Simulation summary

Within HSE06 with a spin-orbit shift, Bi2Te2S on In2Se3-tet is found to have a calculated energy gap of In2Se3-tet of 1.504 eV and a calculated energy gap of Bi2Te2S of 0.576 eV.
MgV4O10 (Amm2, No. 38) was studied in r2SCAN+U, where its root-mean-square displacement of Mg along one axis at 0 K equals 0.055 Å, its root-mean-square displacement of V along one axis at 0 K equals 0.040 Å and its root-mean-square displacement of O along one axis at 0 K equals 0.064 Å.